Calculated properties

Hf₇WGa₈Ge₈ in Pm / DFT (r2SCAN) / crystal density 10.29 g/cc / formation energy ΔEcp relative to the most competing phases 56 meV/atom / atomization energy per atom 4.85 eV atom⁻¹ / total DOS at the Fermi energy 0.32 per eV per atom
Zr₃Te₄ in P6₃/m / DFT (r2SCAN) / crystal density 6.08 g/cc / formation energy ΔEcp relative to the most competing phases -19 meV/atom / atomization energy per atom 4.82 eV atom⁻¹ / total DOS at the Fermi energy 0.28 per eV per atom
Cs2SnO3 in Cmc21 / DFT (r2SCAN) / crystal density 4.70 g/cc / atomization energy per atom 3.87 eV atom⁻¹
NaHf3Zr6Al6C12Bi2 in P-3m1 / DFT (r2SCAN) / crystal density 7.27 g/cc / formation energy ΔEcp relative to the most competing phases 34 meV/atom / atomization energy per atom 6.42 eV atom⁻¹ / total DOS at the Fermi energy 0.18 per eV per atom
CsPd₂Sb₂ in I4/mmm / r²SCAN+rVV10 / crystal density 6.68 g/cc / formation energy ΔEcp relative to the most competing phases 66 meV/atom / atomization energy per atom 3.51 eV atom⁻¹ / total DOS at the Fermi energy 0.47 per eV per atom
CuInZrSe₂S in Cmcm / r²SCAN+rVV10 / crystal density 5.84 g/cc / formation energy ΔEcp relative to the most competing phases 37 meV/atom / atomization energy per atom 4.57 eV atom⁻¹
NaCl-type MnN / OFR2 / crystal density 6.49 g/cc / total DOS at the Fermi energy 0.33 per eV per atom
NaYS₄ in P4/nbm / rev-vdW-DF2 / crystal density 3.26 g/cc / formation energy ΔEcp relative to the most competing phases 22 meV/atom